DFT results

Task: estimate the DFT-r2SCAN result for one added water molecule (whole or as two hydroxyls) in amorphous InGaZnO4 of low density (5.53 g/cm³) (charge 0, as two hydroxyls, with O bonded to Zn at 1.96 Å, In at 2.22 Å, and O bonded to In at 2.23 Å, In at 2.23 Å, In at 2.57 Å) (remark: a learned potential made the glass).
Answer: harmonic frequency of the defect's highest localized mode with the host clamped 3803 cm⁻¹ and Bader charge averaged over those O atoms -1.27 e